First-principles data

When the Ag-Zn-Sn compound Ag$_2$Zn$_2$Sn (space group P4/mbm) is calculated with r2SCAN, the density of states within about 0.2 eV of the Fermi level is 0.298 states/eV per atom.
When aluminum indium antimonide (AlIn$_5$Sb$_6$) (space group P31m) is calculated with mBJ, the theoretical band gap is 0.57 eV.